Within r²SCAN+rVV10, Y$_6$As$_2$Te$_3$Se (C2/m, #12) is found to have a states at Fermi level with spin-orbit coupling of 0.35 per eV per atom.

LaScSn (P4/nmm, #129) was studied in r2SCAN, where its states at Fermi level with spin-orbit coupling equals 0.61 per eV per atom.

PuCo$_2$Si$_2$ (I4/mmm, #139) was studied in r2SCAN, where its states at Fermi level with spin-orbit coupling equals 0.26 per eV per atom.

YAuGe (P-62m, #189) was studied in r2SCAN, where its states at Fermi level with spin-orbit coupling equals 0.12 per eV per atom.

Within r2SCAN, Cs$_2$Pa$_3$UO$_{12}$ (R-3m, #166) is found to have a states at Fermi level with spin-orbit coupling of 0.66 per eV per atom.

Cu$_5$Au$_6$In (P2/m, #10) was studied in r2SCAN, where its states at Fermi level with spin-orbit coupling equals 0.29 per eV per atom.

Ti3Ta2Co2 (C2/m) was studied in r2SCAN, where its states at Fermi level with spin-orbit coupling equals 0.58 per eV per atom and its cohesive energy with spin-orbit coupling equals 5.60 eV/atom.

Within r2SCAN, Sr$_2$RuIrSi$_2$ (P-4m2, #115) is found to have a states at Fermi level with spin-orbit coupling of 0.42 per eV per atom.

AlTa4S8 (P63/mmc) was studied in r2SCAN, where its states at Fermi level with spin-orbit coupling equals 0.23 per eV per atom and its cohesive energy with spin-orbit coupling equals 5.65 eV/atom.

CaPt6CuB2 (P6/mmm) was studied in r2SCAN, where its states at Fermi level with spin-orbit coupling equals 0.31 per eV per atom and its cohesive energy with spin-orbit coupling equals 5.43 eV/atom.

Within r2SCAN, Sc$_3$C$_2$Sb (P6$_3$/mmc, #194) is found to have a states at Fermi level with spin-orbit coupling of 0.53 per eV per atom.

Sc$_4$CBiSb (Cmcm, #63) was studied in r2SCAN, where its states at Fermi level with spin-orbit coupling equals 0.71 per eV per atom.

Within r2SCAN, ScAu$_2$Zn$_4$ (P4$_2$/mnm, #136) is found to have a states at Fermi level with spin-orbit coupling of 0.33 per eV per atom.

Within r2SCAN, Li$_2$LaLuPd$_2$Sn$_2$ (P-4m2, #115) is found to have a states at Fermi level with spin-orbit coupling of 0.016 per eV per atom.

Within r2SCAN, Sr2CuAu4Ga3 (P-4m2) is found to have a states at Fermi level with spin-orbit coupling of 0.42 per eV per atom.

Ba8PdSn2 (C2/m) was studied in r2SCAN, where its states at Fermi level with spin-orbit coupling equals 0.65 per eV per atom.

TiNiIr (P6$_3$/mmc, #194) was studied in r2SCAN, where its states at Fermi level with spin-orbit coupling equals 0.59 per eV per atom and its cohesive energy with spin-orbit coupling equals 5.92 eV/atom.

Mo2NiPt (Pmmn) was studied in r2SCAN, where its states at Fermi level with spin-orbit coupling equals 0.78 per eV per atom.

Within r²SCAN+rVV10, Rb$_2$Hg$_2$Bi (Immm, #71) is found to have a states at Fermi level with spin-orbit coupling of 0.40 per eV per atom.

Tl$_3$NpS$_3$ (P2$_1$/m, #11) was studied in r²SCAN+rVV10, where its states at Fermi level with spin-orbit coupling equals 0.21 per eV per atom.

Pt$_3$Cu$_4$ (Imm2, #44) was studied in r2SCAN, where its states at Fermi level with spin-orbit coupling equals 0.58 per eV per atom and its cohesive energy with spin-orbit coupling equals 4.53 eV/atom.

Within r²SCAN+rVV10, Y8Bi3Te4Se (R-3m) is found to have a states at Fermi level with spin-orbit coupling of 0.36 per eV per atom.

Within r²SCAN+rVV10, Mg$_2$Sn$_2$Bi (P2$_1$/m, #11) is found to have a states at Fermi level with spin-orbit coupling of 0.39 per eV per atom.

Within r2SCAN, UPdSi (Pnma, #62) is found to have a states at Fermi level with spin-orbit coupling of 0.90 per eV per atom.

Sr$_2$Pd$_6$SiSb (C2/m, #12) was studied in r2SCAN, where its states at Fermi level with spin-orbit coupling equals 0.41 per eV per atom.

YMg2Au4Ga (R-3m) was studied in r2SCAN, where its states at Fermi level with spin-orbit coupling equals 0.34 per eV per atom.

Within r2SCAN, BaBePuN3 (P21/m) is found to have a states at Fermi level with spin-orbit coupling of 0.13 per eV per atom.

Within r²SCAN+rVV10, Sn$_3$Te$_3$Se (P2$_1$/m, #11) is found to have a states at Fermi level with spin-orbit coupling of 0.38 per eV per atom.

Co$_2$HfTe$_3$ (P2$_1$/m, #11) was studied in r²SCAN+rVV10, where its states at Fermi level with spin-orbit coupling equals 0.35 per eV per atom.

Sr$_3$Au$_4$In (Immm, #71) was studied in r2SCAN, where its states at Fermi level with spin-orbit coupling equals 0.47 per eV per atom.

Hf2CoCuGe2 (P3m1) was studied in r2SCAN, where its states at Fermi level with spin-orbit coupling equals 0.11 per eV per atom.

Within r2SCAN, NiPt (R-3m, #166) is found to have a states at Fermi level with spin-orbit coupling of 0.64 per eV per atom and a cohesive energy with spin-orbit coupling of 4.96 eV/atom.